Simulation summary

Formula & Case & Functional & Remark & Bader charge of Ba (at the start of migration) [e] & Net spin moment (at the start of migration) [μB] & Distance from Ba to its nearest atom (at the start of migration) [Å] & Strain energy of the glass (at the start of migration) [eV] \\
\hline
excess Ba atom dissolved in fluorosilicate glass (SiOF) at 7% F & in charge state +2, mean value across supercells & DFT-r2SCAN & the glass is a bond-switching model & 1.79 & 0 & 2.71 & 0.96 \\